## otherwise H-covered Si(001) with a (2×1) reconstruction, reaction C2H4(g) → C2H4* (addition to dangling bonds; one C atom bonds to each site) at the two atoms of one dimer (bare Ge and bare Ge), 2.36 nm² surface cell
r²SCAN+rVV10 results
length of the shorter of the two newly formed C–Ge bonds in the product: 2.02 Å
longer of the two new C-Ge bond distances in the product: 2.02 Å